{"compound": "Cu2GeSe2S", "space_group": "No. 9", "method": "r2SCAN+rVV10", "E_f [eV per atom]": -0.3}
{"compound": "Sc5Ru", "space_group": "C2/m", "method": "r2SCAN+rVV10", "E_f [eV per atom]": -0.2}
{"compound": "CaYCuAs2", "space_group": "No. 186", "method": "r²SCAN", "E_f [eV per atom]": -1.3}
{"compound": "AuCu3-type MgPd3", "method": "r²SCAN", "E_f [eV per atom]": -0.5}
{"compound": "Ag16Ga9B7Se32", "space_group": "I-4", "system": "no spin", "method": "HSE", "E_f [eV per atom]": -0.4}
{"compound": "Ti4CO5", "space_group": "C2/m", "method": "r²SCAN", "E_f [eV per atom]": -2.8}
{"compound": "Sr3Ga2P4", "space_group": "C2/c", "method": "r²SCAN", "E_f [eV per atom]": -1.1}
{"compound": "Sm2PtO4", "space_group": "No. 64", "method": "r²SCAN", "E_f [eV per atom]": -2.8}
{"compound": "Ga4SiO8", "space_group": "No. 12", "method": "r²SCAN", "E_f [eV per atom]": -2.2}
{"compound": "Pd4Pt4Ag", "space_group": "No. 139", "method": "r²SCAN", "E_f [eV per atom]": 0.0}
{"compound": "lithium strontium orthosilicate", "space_group": "No. 152", "method": "r²SCAN", "E_f [eV per atom]": -2.9}
{"compound": "rubidium gadolinium bis(molybdate)", "space_group": "No. 60", "method": "r²SCAN", "E_f [eV per atom]": -2.6}
{"compound": "ordered Ba1.5Sr0.5ZnWO6", "space_group": "No. 160", "method": "r2SCAN+rVV10", "E_f [eV per atom]": -2.8}
{"compound": "Zr3WN6", "space_group": "No. 73", "method": "r²SCAN", "E_f [eV per atom]": -1.4}
{"compound": "AuV2Se4", "space_group": "No. 8", "method": "r2SCAN+rVV10", "E_f [eV per atom]": -0.6}
{"compound": "Cu2InGaSe4", "space_group": "I-42m", "method": "r²SCAN", "E_f [eV per atom]": -0.6}